Simulation summary

| Formula | Space group | System | observed | Theory | Remark | Result |
|---|---|---|---|---|---|---|
| cubic MgCu2 | No. 227 | - | bulk modulus 88 GPa | r2SCAN+D4 | - | K_0 107 GPa |
| rhombohedral ScIrF6 | No. 148 | - | - | r2SCAN | - | EFG tensor eigenvalue V_zz for Ir 0.72 ×10²¹ V/m²; quadrupole asymmetry parameter for iridium 0.00 |
| monoclinic NiIrO4 | No. 13 | - | - | r2SCAN+U | - | magnitude of e²qQ/h at the Ir site 95.5 MHz; position of the highest-frequency peak in the iridium NQR spectrum 51.7 MHz |
| monoclinic HgGa2Br8 | No. 15 | - | - | r2SCAN+rVV10 | - | EFG tensor eigenvalue V_zz for Hg -10.1 ×10²¹ V/m²; quadrupole asymmetry parameter for mercury 0.01; magnitude of e²qQ/h at the Hg site 94.1 MHz; position of the highest-frequency peak in the mercury NQR spectrum 47.1 MHz |
| CoSb3 | Im-3 | on the r2SCAN structure | band gap 0.23 eV (skutterudite) | G0W0 and the Wannier-Mott model, for the lowest exciton, which may be dark or indirect | with the binding by the Wannier–Mott model | theoretical E_g^opt 0.62 eV |
| orthorhombic BaSr3Ir | No. 31 | 193Ir Mössbauer spectrum | - | r2SCAN+rVV10 | - | electric quadrupole splitting at the iridium nucleus 1.81 mm/s; EFG tensor eigenvalue V_zz for Ir 11.6 ×10²¹ V/m²; quadrupole asymmetry parameter for iridium 0.27 |
| tetragonal Sc2MnPtC | No. 123 | - | - | r2SCAN | - | Weiss temperature -839 K |
| orthorhombic Cu2AuIn | No. 59 | - | - | r2SCAN | - | EFG tensor eigenvalue V_zz for Au 1.88 ×10²¹ V/m²; quadrupole asymmetry parameter for gold 0.54 |
| ZnCrN2 | Pna21 | - | - | r2SCAN + spin-orbit coupling | - | MCA constant 0.043 MJ/m³; MAE 0.012 meV per magnetic atom; μ₀H_a 0.21 T; κ (magnetic hardness) 0.45; upper limit of the energy product 51 kJ/m³ |
| hexagonal SrFe3Si2 | No. 194 | - | - | r2SCAN + spin-orbit coupling | - | m_orb(Sr) for M ∥ c -0.001 μ_B; m_orb(Si) for M ∥ c -0.002 μ_B; Sr orbital magnetic moment (spin quantization axis along a) -0.004 μ_B; Si orbital magnetic moment (spin quantization axis along a) 0.000 μ_B |
| orthorhombic Ag2NiCoF7 | No. 74 | - | - | r2SCAN+U | - | valence band effective density of states N_v at 300 K 3e+20 cm^-3; energy separation to the next valence band of the same spin 0.01 eV; absolute VBM↑–VBM↓ separation 0.12 eV |
| orthorhombic CsPrHgSe3 | No. 63 | - | - | r2SCAN+rVV10 | - | EFG tensor eigenvalue V_zz for Hg -19.2 ×10²¹ V/m²; quadrupole asymmetry parameter for mercury 0.28 |